DFT results

Q: What does DFT-PBE give for InB$_2$AlP$_4$ (Amm2) (-1% uniaxial strain along [001])?
A: The effective mass of electrons is 0.57 m₀.

Q: What does DFT (LDA) give for LiBiO$_3$ (R-3c)?
A: The effective mass of electrons is 0.55 m₀.

Task: estimate the rSCAN result for AgScF$_4$ (R-3m).
Answer: effective mass of electrons 0.64 m₀

Q: What does DFT (LDA) give for 4H-SnS$_2$ (P6$_3$mc)?
A: The effective mass of electrons is 0.37 m₀.

Q: What does DFT-PBE give for La$_3$AgSiS$_7$ (P6$_3$) (-1% biaxial strain in the (0001) plane) (remark: doubtful)?
A: The effective mass of electrons is 1.04 m₀.

Task: estimate the rVV10 result for GeSnBr$_4$ (P4/nmm).
Answer: effective mass of electrons 0.34 m₀

Q: What does DFT (LDA) give for Cs$_2$SnGeBr$_6$ (P4/m) (+0.8% biaxial strain in the (100) plane) (remark: doubtful: the gap is so narrow that the bands may be inverted)?
A: The effective mass of electrons is 0.08 m₀.

Task: estimate the PBEsol+D3(BJ) result for InGa$_6$AlN$_8$ (Cm) (-3% uniaxial strain along [100]).
Answer: effective mass of electrons 0.18 m₀